Computed values

We ran r2SCAN on r2SCAN+rVV10 geometries on a surface Mo atom (bonded to H and 10 Mo, and to S of the adsorbate; 0.1 Å above the adsorbate-free surface's top heavy atom) beside reacted BuSH (split into C4H9S (on Mo) and H (on Mo)) on clean (110) surface of molybdenum (adsorbed at a surface density of 0.89 × 10¹⁴ per cm²) (remark: other products may be lower) and found that its ground-state q_Bader(Mo) is 0.34 e and its atoms-in-molecules (AIM) charge on Mo with the core vacancy present and its charge counted is -0.12 e.